Simulation summary

Ta2Co (I4/mcm, #140); PBE; density of states within about 0.2 eV of the Fermi level 0.867 states/eV per atom
SrFe2As2 (I4/mmm), (100) surface, 7.9 Å film; r2SCAN; density of states within about 0.2 eV of the Fermi level 0.481 states/eV per atom; spin polarisation near the Fermi level -6.75 %; largest spin moment on one atom 2.700 μB
Pt3Ge (010) (C2/m, #12), 11.7 Å film; PBE; density of states within about 0.2 eV of the Fermi level 0.615 states/eV per atom
rock salt AlAs (001), 5.2 Å film; LDA (VWN); density of states within about 0.2 eV of the Fermi level 0.465 states/eV per atom
PtPdSi2 (100) (Pmn21, #31), 3.6 Å film; PBE; density of states within about 0.2 eV of the Fermi level 0.634 states/eV per atom
TiPdSi2 (Pmc21), (010) surface, 9.5 Å film; LDA; density of states within about 0.2 eV of the Fermi level 0.568 states/eV per atom
TaW2 (10-10) (P-3m1, #164), 15.8 Å film; PBEsol; density of states within about 0.2 eV of the Fermi level 0.701 states/eV per atom
Hf2TiCN2 (P3m1), (11-20) surface, 9.5 Å film; r2SCAN; density of states within about 0.2 eV of the Fermi level 0.352 states/eV per atom
Pt4InSb (010) (C2/m, #12), 4.0 Å film; PBE; density of states within about 0.2 eV of the Fermi level 0.526 states/eV per atom
ordered Sn0.5Ge0.5 (R-3m, #166); PBE; density of states within about 0.2 eV of the Fermi level 0.145 states/eV per atom
TiNbO4, (100) slab, about 10 Å thick ({110} on the underlying tetragonal axes); PBE; density of states within about 0.2 eV of the Fermi level 0.451 states/eV per atom
PtCuSn2, (10-10) slab, about 11 Å thick; LDA; density of states within about 0.2 eV of the Fermi level 0.467 states/eV per atom
B1 SnC (001), 4.7 Å film; PBE+SOC (remark: doubtful); density of states within about 0.2 eV of the Fermi level 0.656 states/eV per atom
NbSe2 (R-3m); r2SCAN+rVV10; density of states within about 0.2 eV of the Fermi level 0.557 states/eV per atom; mean Fermi velocity 4.976 10⁵ m/s
RuNi (P4/mmm, #123); PBE; density of states within about 0.2 eV of the Fermi level 1.419 states/eV per atom; mean Fermi velocity 3.603 10⁵ m/s
Ni3Al2Sb2 (010) (Cm, #8), 9.8 Å film; PBE; density of states within about 0.2 eV of the Fermi level 0.521 states/eV per atom
In, (0001) film, about 14 Å thick; r2SCAN; density of states within about 0.2 eV of the Fermi level 0.545 states/eV per atom
CoNi2Al3 (P4/mmm), (110) surface, 8.0 Å film; PBEsol; density of states within about 0.2 eV of the Fermi level 0.647 states/eV per atom
Pt3Se4Te2 (010) (C2/m, #12), 5.8 Å film; PBEsol; density of states within about 0.2 eV of the Fermi level 0.409 states/eV per atom
Mo3Al (Immm, #71); PBE; density of states within about 0.2 eV of the Fermi level 0.769 states/eV per atom; mean Fermi velocity 3.702 10⁵ m/s
Fe3Co2Ni (010) (Cmmm, #65), 11.7 Å film; r2SCAN+rVV10; density of states within about 0.2 eV of the Fermi level 0.765 states/eV per atom; spin polarisation near the Fermi level -60.85 %; largest spin moment on one atom 3.167 μB
millerite (NiS), (11-20)-oriented surface, 14.1 Å film; r2SCAN; density of states within about 0.2 eV of the Fermi level 0.333 states/eV per atom
Cu3Au-type VPt3 (111), 11.3 Å film; r2SCAN; density of states within about 0.2 eV of the Fermi level 1.022 states/eV per atom; spin polarisation near the Fermi level 47.58 %; largest spin moment on one atom 1.856 μB
Co4HfZrSi4 (C2/m), (010) surface, 7.4 Å film; WC; density of states within about 0.2 eV of the Fermi level 1.033 states/eV per atom
MnFeNi (Pmmm, #47); PBEsol (remark: doubtful); density of states within about 0.2 eV of the Fermi level 1.192 states/eV per atom; spin polarisation near the Fermi level 31.79 %; largest spin moment on one atom 2.322 μB
2H-NbS2 (P63/mmc, #194); PBE+D3(BJ); density of states within about 0.2 eV of the Fermi level 0.870 states/eV per atom
TaNb2N3, (10-10) film, about 7 Å thick ({11-20} on the underlying hexagonal axes), with P for the outermost N; PBE; density of states within about 0.2 eV of the Fermi level 0.676 states/eV per atom
NiAs-type TiS (10-10), 5.6 Å film; PBEsol; density of states within about 0.2 eV of the Fermi level 0.653 states/eV per atom
ordered TaMoAs0.5P1.5 (Cm, #8); r2SCAN+SOC; density of states within about 0.2 eV of the Fermi level 0.289 states/eV per atom
AgCuSn (I4/mmm); PBEsol; density of states within about 0.2 eV of the Fermi level 0.332 states/eV per atom
MnCoAl2, (110) slab, about 8 Å thick, with Sn for the outermost Al; optB86b-vdW; density of states within about 0.2 eV of the Fermi level 0.712 states/eV per atom; spin polarisation near the Fermi level 8.79 %; largest spin moment on one atom 2.351 μB
covellite CuS (0001), 21.6 Å film; PBEsol; density of states within about 0.2 eV of the Fermi level 0.248 states/eV per atom